First-principles data

formula & symmetry & functional & formation energy [eV/atom] \\
\hline
Y3Pd2Si3 & Cmcm & DFT (r2SCAN) & -1.01 \\
Na3MoBr7 & Cm & r2SCAN+U+rVV10 & -1.20 \\